[hybrid DFT (HSE06)] Ti6Ta2Mo (P-3), (11-20) slab, 15.7 Å film: DOS within ~0.2 eV of EF = 0.654 states/eV per atom
[DFT-PBEsol] Sr2In3 (Fdd2), (100) surface, 11.3 Å film: DOS within ~0.2 eV of EF = 0.696 states/eV per atom
[BEEF-vdW] MgCuP (P-62m): DOS within ~0.2 eV of EF = 0.029 states/eV per atom
[DFT-PBEsol] La2Pd6P (R-3m): DOS within ~0.2 eV of EF = 0.557 states/eV per atom, polycrystalline shear modulus in the Voigt-Reuss-Hill approximation = 33.74 GPa, isotropic Young's modulus in the Voigt–Reuss–Hill (VRH) scheme = 93.49 GPa, single-crystal elastic constant C11 = 180.0 GPa, single-crystal elastic constant C12 = 101.0 GPa, single-crystal elastic constant C13 = 118.9 GPa
[DFT (r2SCAN)] ScTiO (P4/nmm): DOS within ~0.2 eV of EF = 0.722 states/eV per atom
[optB86b-vdW] MnSnSe4 (C2/m): DOS within ~0.2 eV of EF = 0.276 states/eV per atom, spin polarization P close to the Fermi level = 3.17 %, maximum spin magnetic moment on a single atom = 2.990 μ_B
[DFT-PBEsol] SrMgAg, slab cut parallel to the (100) plane, about 8 Å thick (on the ordered crystal's own axes) (remark: doubtful): DOS within ~0.2 eV of EF = 0.616 states/eV per atom
[DFT (r2SCAN)] Ba2GaAsP (Pmmn): DOS within ~0.2 eV of EF = 0.350 states/eV per atom
[DFT-PBEsol] Zr4Al (I4/m), (110) surface, 14.9 Å film: DOS within ~0.2 eV of EF = 1.345 states/eV per atom
[SG4] Ni6SiS2 (I4mm): DOS within ~0.2 eV of EF = 0.588 states/eV per atom
[DFT-PBEsol] MgCrF6 (P312): DOS within ~0.2 eV of EF = 0.839 states/eV per atom, spin polarization P close to the Fermi level = 100 %, polycrystalline shear modulus in the Voigt-Reuss-Hill approximation = 37.31 GPa, isotropic Young's modulus in the Voigt–Reuss–Hill (VRH) scheme = 92.56 GPa, single-crystal elastic constant C11 = 92.71 GPa, single-crystal elastic constant C12 = 34.22 GPa
[r2SCAN+D3(BJ)-ATM] Ca2Mg5Y (I4/mmm), (100) slab, 10.7 Å film: DOS within ~0.2 eV of EF = 0.702 states/eV per atom
[r2SCAN+rVV10] Sc3ZnAl2 (P4/mmm), (110) slab, 7.0 Å film (remark: doubtful): DOS within ~0.2 eV of EF = 0.802 states/eV per atom
[hybrid DFT (HSE06)] CoCuSn6 (R-3), (10-10) surface, 3.5 Å film: DOS within ~0.2 eV of EF = 0.409 states/eV per atom
[hybrid DFT (HSE06)] LaPtAl (Pnma), (001) slab, 3.9 Å film: DOS within ~0.2 eV of EF = 0.619 states/eV per atom
[DFT (LDA)] Au2In3, slab cut parallel to the (0001) plane, about 13 Å thick: DOS within ~0.2 eV of EF = 0.391 states/eV per atom
[DFT (LDA)] PdCu3, (100) film, about 7 Å thick, with Li for the outermost Cu: DOS within ~0.2 eV of EF = 0.393 states/eV per atom
[DFT (r2SCAN)] DyPtSb (F-43m): DOS within ~0.2 eV of EF = 2.592 states/eV per atom, mean carrier speed at the Fermi energy = 0.459 10⁵ m/s, spin polarization P close to the Fermi level = -95.88 %, maximum spin magnetic moment on a single atom = 4.776 μ_B
[hybrid DFT (HSE06)] Ba2AuCu (R3m): DOS within ~0.2 eV of EF = 0.530 states/eV per atom, mean carrier speed at the Fermi energy = 4.133 10⁵ m/s
[hybrid DFT (HSE06)] IrRh2, (001) film, about 11 Å thick, with Pt for the outermost Ir: DOS within ~0.2 eV of EF = 0.900 states/eV per atom
[WC] BaAg2Al2 (P4/nmm), (100) surface, 9.2 Å film: DOS within ~0.2 eV of EF = 0.652 states/eV per atom
[DFT (r2SCAN)] Pd5Te2 (C2/m), (001) surface, 11.8 Å film (remark: doubtful: a label or description may not fit the structure that was computed): DOS within ~0.2 eV of EF = 0.573 states/eV per atom
[DFT-PBEsol] BaNi2Si (P63/mmc), (10-10) slab, 13.9 Å film: DOS within ~0.2 eV of EF = 0.739 states/eV per atom
[DFT-PBEsol] Ru3Ni (P-6m2), (11-20) surface, 8.0 Å film: DOS within ~0.2 eV of EF = 1.435 states/eV per atom